| formula | symmetry | functional | volume [Å³ per atom] |
|---|---|---|---|
| monoclinic Nd2CoMnO6 | C2/c, No. 15 | r2SCAN+U | 11.5 |
| tetragonal MnTlAs | P4/nmm, No. 129 | r2SCAN meta-GGA | 24.5 |